Q: What does LDA give for BSi2As [I-42d, tetragonal] (at 3 GPa)?
A: The lowest ω_opt(Γ) (< 0 if imaginary) is 144.2 1/cm.

Q: What does PBEsol give for AlGa2BAs4 [P3m1, trigonal] (on the lattice of Ga2AlBP4)?
A: The lowest ω_opt(Γ) (< 0 if imaginary) is 24.42 1/cm.

Q: What does PET-OMat-S (machine-learned potential) give for HfPb2GeO8 [Cmm2]?
A: The lowest ω_opt(Γ) (< 0 if imaginary) is 69.94 1/cm, the average κ_L at 300 K is 8.840 W/(m K) and the isotropic average of the lattice thermal conductivity tensor at 300 K in the absence of isotopic disorder is 8.876 W/(m K).

Q: What does PBEsol give for Nb2MoTaTi2C6 [C2, monoclinic] (-1% biaxial strain in the (001) plane)?
A: The lowest ω_opt(Γ) (< 0 if imaginary) is 112.4 1/cm.

Task: estimate the HSE06 result for Ga4Ti2Lu [I4/mmm, tetragonal].
Answer: lowest ω_opt(Γ) (< 0 if imaginary) 81.00 1/cm

Q: What does r2SCAN give for ordered Sn0.5Ge0.5O2 [I-4m2, tetragonal] (-1% biaxial strain in the (001) plane)?
A: The lowest ω_opt(Γ) (< 0 if imaginary) is 163.3 1/cm, the average κ_L at 300 K is 14.37 W/(m K), the in-plane (⊥ c) lattice thermal conductivity at 300 K is 15.58 W/(m K), the c-axis phonon thermal conductivity κ_ph at T = 300 K is 11.95 W/(m K) and the isotropic average of the lattice thermal conductivity tensor at 300 K in the absence of isotopic disorder is 14.59 W/(m K).

Task: estimate the HSE06 result for Pt2BaP4 [Immm, orthorhombic].
Answer: lowest ω_opt(Γ) (< 0 if imaginary) 58.11 1/cm

Task: estimate the vdW-DF-cx result for LaAs2O4Br [P4/mmm, tetragonal].
Answer: lowest ω_opt(Γ) (< 0 if imaginary) -203.4 1/cm

Task: estimate the PET-MAD-S 1.6 (machine-learned potential) result for In2AlGaTe4 [C2] (remark: doubtful: it relaxed to a cell whose proportions differ from the given one's by over 8%).
Answer: lowest ω_opt(Γ) (< 0 if imaginary) 17.17 1/cm

Q: What does PBEsol give for WC-type niobium nitride [P-6m2, hexagonal] (+3% shear strain between [11-20] and [1-100])?
A: The lowest ω_opt(Γ) (< 0 if imaginary) is 522.5 1/cm.

Task: estimate the PBEsol result for Ag2Rh3Sb [P-3m1, trigonal].
Answer: lowest ω_opt(Γ) (< 0 if imaginary) 81.79 1/cm

Task: estimate the r2SCAN result for Al4GaN2P3 [I-4m2, tetragonal] (+0.8% biaxial strain in the (001) plane).
Answer: lowest ω_opt(Γ) (< 0 if imaginary) 99.12 1/cm